First-principles data

Hf2ReRh in P4/mmm by PET-OMat-S (machine-learned potential) → E_form -0.71 eV per atom
Hf1 S4 Se4 Ti2 Zr1 in C2/m by LDA (remark: doubtful: it includes the strain energy of another functional's geometry) → E_form -1.46 eV per atom